Mg3HgTe4 [P-43m, No. 215] (at 8 GPa) was studied in rev-vdW-DF2, where its frequency of the lowest Γ-point optical mode (negative values denote imaginary frequencies) equals -31.07 1/cm.
Within SCAN, chalcopyrite CdGeAs2 [I-42d] (+3% uniaxial strain along [110]) is found to have a cell volume per atom of 25 Å3/atom.
Within hybrid DFT (HSE06), ScAu2Zn [P4/mmm, No. 123] is found to have a density of electronic states g(E) within roughly 0.2 eV on either side of the Fermi level of 0.372 states/eV per atom and a Fermi-surface average of vF of 7.860 10⁵ m/s.
Within r²SCAN+D3(BJ)-ATM, SrCu3S2O2 [Amm2, No. 38] is found to have a density of electronic states g(E) within roughly 0.4 eV on either side of the Fermi level of 0.327 states/eV per atom.
Within HISS, Li7TaO6 [R3, No. 146] (-1.2% biaxial strain in the (0001) plane) is found to have a theoretical min. direct gap of 7.238 eV.
Within PBEsol+D3(BJ)+SOC, B4 magnesium selenide (-4.5% biaxial strain in the (10-10) plane) is found to have a cell volume per atom of 24 Å3/atom.
Sr4Ti3O10 [I4/mmm] (+1.6% biaxial strain in the (110) plane, other dimensions held) was studied in MACE-MPA-0 (machine-learned potential), where its strain energy equals 6.879 meV per atom and its average in-plane stress (tensile positive) equals 5.072 GPa.
Within hybrid DFT (HSE06), Ti3Mo5 [Fmmm, No. 69] (remark: without LO-TO splitting) is found to have a highest optical phonon frequency at Γ of 323 1/cm.
Within SCAN, half-Heusler TiCoAs [F-43m, No. 216] (at 16 GPa) is found to have a theoretical band gap of 1.6 eV.
Within DFT (r2SCAN), Li3Nb2BiO9 [P-3m1] is found to have a cell volume per atom of 13 Å3/atom.
Within PBEsol+D3(BJ), NaLiTeO4 [I-4, No. 82] (remark: doubtful: it relaxed to a cell whose proportions differ from the given one's by over 8%) is found to have a theoretical min. direct gap of 3.022 eV.
Within HISS, TaW2C2 [C2/m, No. 12] is found to have a cell volume per atom of 12 Å3/atom.
Within WC, Mg2ZnO3 [P-3m1, No. 164] (on the lattice of Mg2CdO3) is found to have a theoretical band gap of 2.3 eV.
Within MACE-MPA-0 (machine-learned potential), Ti2TaW3 [P3m1, No. 156] is found to have an elastic tensor component C44 of 85.20 GPa, a Poisson's ratio νH in the Hill approximation of 0.344, an isotropic aggregate VP of 4.780 km s⁻¹, a transverse sound velocity vt of the polycrystalline aggregate of 2.333 km s⁻¹ and a ΘD (elastic) of 306.5 K.
Al3GaSiO8 [Cm, No. 8] was studied in MACE-MPA-0 (machine-learned potential), where its heat of formation equals -2.8 eV atom⁻¹.
Sn2HfGeN4 [Cm, No. 8] (+2% uniaxial strain along [010]) was studied in RS-DDH, where its theoretical band gap equals 1.9 eV.
Within DFT (PBEsol), Bi4O7 [P-1, No. 2] (-1% biaxial strain in the (001) plane) is found to have a strain energy of 1.492 meV per atom and an average in-plane stress (tensile positive) of -1.584 GPa.
Within HISS, inverse Heusler Fe2CoSi (-0.75% biaxial strain in the (001) plane) (remark: doubtful: the cells may be in different spin or electronic states, so their differences needn't come from the stated change) is found to have a density of electronic states g(E) within roughly 0.2 eV on either side of the Fermi level of 0.120 states/eV per atom, a spin polarization around the Fermi energy of 84.19 %, a largest local spin magnetic moment μ_spin of 3.251 Bohr magnetons, a strain energy of -72.64 meV per atom and an average in-plane stress (tensile positive) of 7.505 GPa.
Within hybrid DFT (HSE06), RbK5P2 [P3m1, No. 156] (+0.75% biaxial strain in the (0001) plane) is found to have a lattice parameter a of 5.758 angstrom, a unit-cell parameter c of 10.19 angstrom, a ρ_calc of 1.945 g/cm³, an average distance from each atom to its closest neighbor of 3.338 angstrom, a min. K–1NN distance of 3.290 angstrom and a longest K bond length in the first coordination shell of 3.772 angstrom.
Within DFT (r2SCAN), Cu4S3O [I-42m, No. 121] is found to have a density of electronic states g(E) within roughly 0.4 eV on either side of the Fermi level of 0.429 states/eV per atom, a frequency of the highest optical mode at Γ in the computed cell of 395.0 1/cm and a ΔE_mix vs. P42/mmc CuO and P42/mmc CuS of 62.81 meV per atom.
CdSnAsSb [R3m, No. 160] (on the lattice of ZnSnAsSb) was studied in DFT (LDA), where its density of electronic states g(E) within roughly 0.2 eV on either side of the Fermi level equals 0.066 states/eV per atom.
BeZnGe2As4 [I-4, No. 82] was studied in DFT (PBEsol), where its hole conductivity effective mass (directional harmonic mean) equals 0.124 m_e, its VRH shear modulus G equals 46.17 GPa, its Hill-averaged Young's modulus equals 114.1 GPa, its frequency of the highest optical mode at Γ in the computed cell equals 517.2 1/cm, its ΔE_mix vs. I-42d ZnGeAs2 and I-42d BeGeAs2 equals 8.747 meV per atom and its Poisson's ratio νH in the Hill approximation equals 0.235.
Within DFT (LDA), PdS2Cl6 [P-1, No. 2] (at 1 GPa) is found to have a theoretical min. direct gap of 1.505 eV.
Ba2AgAs [Fm-3m, No. 225] was studied in MACE-MPA-0 (machine-learned potential), where its frequency of the lowest Γ-point optical mode (negative values denote imaginary frequencies) equals 64.13 1/cm.